First-principles data

Compound	Symmetry	Case	Method	Remark	Result
gas-phase dissociative electron attachment e⁻ + C6H5Cl → Ph + Cl⁻	-	parent molecule: chlorobenzene	PBE0-D3(BJ)//ωB97X-D3(BJ)	not checked against measurements	thermochemical onset at 0 K 0.62 eV
gas-phase dissociative electron attachment e⁻ + HfCl2(OtBu) → HfCl(OtBu) + Cl⁻	-	-	ωB97M-V//ωB97X-D3(BJ)	not checked against measurements; the spin-orbit correction may lower a closed shell slightly too much	thermochemical onset at 0 K 1.44 eV
In₂O₃ in non-crystalline form	-	reaction In-O + H2O → In-OH + H-O of one molecule with one In-O bond, one typical site with d(In–O) = 2.23 Å, CN(attacked In) = 6 O, CN(leaving O) = 4 In, ∠In–O–In = 101°, 103° and 114° to this bond	PBE0-D3(BJ) on r²SCAN+rVV10 geometries	not checked against measurements; a learned potential made the glass; other bonds change too; the search is unsure in glasses with a metal; includes a lasting rearrangement of the glass	energy of the molecular precursor state relative to the gas-phase molecule plus the empty glass -0.21 eV
(100)-oriented freestanding β-Ga₂O₃ (C2/m) film 6 cation layers thick	-	Miller indices referred to a 12.2 × 3.0 × 5.8 Å cell, 2×1 surface cell, 1 NH₃ adsorbed per 35 Å² cell on each surface	r²SCAN+rVV10	not checked against measurements	bulk-referenced out-of-plane strain between cation planes 1 and 2 (labeled from the surface, two-face average) 0.0 %; bulk-referenced out-of-plane strain between cation planes 2 and 3 (labeled from the surface, two-face average) -0.9 %; bulk-referenced out-of-plane strain between cation planes 3 and 4 (labeled from the surface, two-face average) -0.1 %
SiGe (F-43m) with C on 1.56% of the Si sites (3.7×10²⁰ cm⁻³)	-	ordered alloy, periodic array of neutral dopants, at the undoped r2SCAN lattice, no spin-orbit coupling	LAK on r²SCAN geometries	not checked against measurements	rms electron–impurity matrix element times supercell volume at momentum transfer 0.57 Å⁻¹, 0.04 eV from the band edge 10 eV Å³
am-InGaZnO₄	-	O atom (of a hydroxyl; neighbours Ga at 1.90 Å (which has 4 O), In at 2.29 Å (5 O); H at 0.985 Å; 0.98 Å from the defect) at interstitial H (charge +1; as a hydroxyl; nearest metals Ga at 2.4 Å, Zn at 2.5 Å, In at 2.7 Å, Ga at 2.8 Å and In at 3.1 Å), broadening = 1 eV, energy calibrated to expt. ZnO peak	r²SCAN with half a core hole	such values missed their lab check; a learned potential made the glass	X-ray absorption onset E_onset at the O K edge (0.25 Mb criterion) 533.35 eV; centroid energy of the O K-edge absorption spectrum between 528 and 548 eV 540.03 eV; position of the 1st of 2 absorption peaks at the O K edge 536.7 eV; absorption peak position E_peak at the O K edge (peak 2 of 2) 539.5 eV
alpha-quartz silicon(IV) oxide	P3₂21, No. 154	Si-site C paired with Si-site Sn (C_Si–Sn_Si), charge +1, spin 1/2, about C1 symmetry, nucleus: O with 2 Si at 1.60 to 1.62 Å, 2.56 Å from the atom with the most spin	r²SCAN on HSE06 geometries	in a test radical the isotropic part was over 25% off the all-electron value	a_iso(¹⁷O) -5.29 MHz; axial component of the ¹⁷O hyperfine tensor, (A∥ − A_iso)/2 -12.9 MHz
monoclinic HfO2	P21/c	interstitial O next to interstitial O, charge -2, atom: O with 3 Hf at 2.06 to 2.28 Å and 4 O at 2.39 to 2.61 Å, 2.4 Å from the defect	r²SCAN ΔSCF	such values missed their lab check	O 1s XPS chemical shift vs. the equivalent site in the defect-free crystal -1.06 eV; O 1s XPS chemical shift vs. the mean of all oxygen sites in the defect-free crystal -1.30 eV; initial-state O 1s binding-energy shift with respect to the corresponding site in the pristine crystal -0.90 eV; screening contribution to the O 1s binding-energy shift with respect to the corresponding site in the pristine crystal -0.16 eV
Si-terminated PtSi(011) slab (axes b < a < c) carrying adsorbed PtF₆	-	-	detailed balance with unit sticking on optB88-vdW//rev-vdW-DF2	the same calculation in rev-vdW-DF2 missed its lab check on binding energies; some starts fell apart, so it may be short-lived	log₁₀ of the desorption rate coefficient in s⁻¹ at 200 °C -53.3; log₁₀ of the desorption rate coefficient in s⁻¹ at 300 °C -41.1; log₁₀ of the desorption rate coefficient in s⁻¹ at 400 °C -32.7
gaseous PH2(tBu)	-	name: (tert-butyl)phosphine	ωB97M-V//ωB97X-D3(BJ)	-	vertical ionization potential 9.23 eV
monoclinic Hf₀.₂₅Zr₀.₇₅O₂ (P21/c) missing 6.25% of its O atoms, with the resulting vacancies uncompensated	-	cell and ions relaxed to zero stress, single Zr₂₄Hf₈O₆₀ SQS cell	r2SCAN	not checked against measurements	shortest cell edge in the pseudocubic setting 5.129 angstrom; length of the middle pseudocubic axis 5.215 angstrom; longest pseudocubic lattice constant 5.295 angstrom
reaction Ti(CH3CH(CH3)O)* → Ti(CH3C(CH3)O)* + H* on Si-terminated C49-TiSi2(021) (axes a < c < b)	-	-	rev-vdW-DF2	this method missed its lab check; the barrier may be too low, as DFT didn't follow the whole path	reaction barrier measured from the adsorbed reactant 0.94 eV
gallium mononitride	-	Co at an interstitial site (Coᵢ), charge +1, spin 1, about C3v symmetry, nucleus: Co with 6 N at 2.13 to 2.41 Å and 6 Ga at 2.26 to 2.56 Å, part of the defect and with the most spin	r²SCAN on HSE06 geometries	-	integrated spin magnetization in the atom's Voronoi volume 1.772 electrons
ML SnS (SnS structure)	-	at +2% strain along the zigzag axis with the other axis held, uniform polarization reversal at fixed lattice, at the transition state	r²SCAN+rVV10	not checked against measurements	smallest Sn-S separation for Sn atoms having 5 neighbors 2.54 angstrom; largest Sn–S interatomic distance for Sn with 5 neighbours 3.27 angstrom
gas-phase reaction Pt(acac)2 + HF → PtF(acac) + Hacac	-	acac: acetylacetonato	PBE0-D3(BJ)	-	imaginary frequency of the transition state (absolute value) 228 1/cm; transition-state F-H bond length (bond being broken) 0.985 angstrom; transition-state Pt-O bond length (bond being broken) 2.537 angstrom; length of the incipient O-H bond at the first-order saddle point 1.424 angstrom; length of the incipient Pt-F bond at the first-order saddle point 2.379 angstrom
atomic O adsorbed on GaAs(100)-(2×2), ending in As dimers with one H each	-	θ = 0.78 nm⁻²	r²SCAN+rVV10	at best metastable, as a reacted form is lower in r2SCAN+rVV10; a bond of the surface opens	length of the shortest adsorbate-to-surface O-Ga bond 2.03 angstrom; length of the shortest adsorbate-to-surface O-As bond 1.87 angstrom
gaseous MnI3	-	name: manganese triiodide	ωB97M-V//ωB97X-D3(BJ)	-	I 5p character of the excess-electron orbital in the relaxed anion 86 %; Mn 3d character of the excess-electron orbital in the relaxed anion 13 %; rms radius of the anion orbital holding the extra electron after geometry relaxation 2.8 angstrom
Σ77 (645)[11-2] symmetric tilt grain boundary in fcc Cu	-	-	r2SCAN	-	shortest Cu-Cu contact 2.33 angstrom
β-trisilicon tetranitride	-	Si-site Sc (Sc_Si), charge -1, atom: Si with 4 N at 1.66 to 1.75 Å, 3.0 Å from the defect	r2SCAN	-	net Bader charge on Si in the ground state 3.09 e; Si Bader charge variation ΔQ with respect to the perfect lattice 0.01 e
SrZrO₃ with the perovskite structure	-	(110)-oriented film under -2% biaxial strain, Pnma phase, pseudocubic axes with a ≤ b, single domain, constant strain, T = 0 K	r²SCAN+rVV10 with PBEsol's Born charges and ε∞	not checked against measurements	out-of-plane dielectric constant between fields of ±1 MV/cm 34.0; out-of-plane induced polarization at 1 MV/cm 2.93 μC/cm2; capacitive energy density at 1 MV/cm (E ⊥ film plane) 1.46 J/cm³
clean (110) facet of Mo	-	HfCl4 adsorbed on a full inhibitor layer of aniline (bound by aniline → C6H6N* + ½ H2; 2.6 per nm²), supercell area of 1.54 nm²	transition-state theory on optB88-vdW//r²SCAN+rVV10	not checked against measurements; with estimated vibrations	Arrhenius parameter Ea of molecular desorption at 250 °C 0.58 eV; log10[k_des,mol (s⁻¹)] at 150 °C 10.2; log10[k_des,mol (s⁻¹)] at 250 °C 11.5; log10[k_des,mol (s⁻¹)] at 350 °C 12.4
amorphous HfO₂ capacitor with TiN(001) electrodes	-	O atom (bonded to 2 Hf at 2.00 Å and 1 Ti at 2.04 Å; 2.9 Å from the defect's centre; 2.0 Å into the amorphous HfO2 from the electrode's outer plane) at O on N's site (in the electrode's outer plane) in a stack	PBEsol ΔSCF on r²SCAN geometries	atoms' shifts narrowly missed their lab check; one small model of the interface; the stack has a lower, rebuilt form; the oxide's binding energies are probably too high	O 1s CEBE (zero at EF, scale calibrated to one measured line) 530.98 eV
gas-phase dissociative ionization e⁻ + PO(OMe)2 → P(OMe)2 + O⁺ + 2 e⁻	-	-	r²SCAN-D4//ωB97X-D3(BJ)	not checked against measurements	thermochemical onset at 0 K 19.27 eV
Ru2Al3	I4/mmm	randomly placed Al vacancies, 3.0 per 100 lattice sites, or 5% of the Al sites	PBEsol	-	D_calc 6.97 g/cm³; (V − V_perfect)/V_perfect at equal number of lattice sites (uncertainty ≥ 0.5 pp) -1.3 %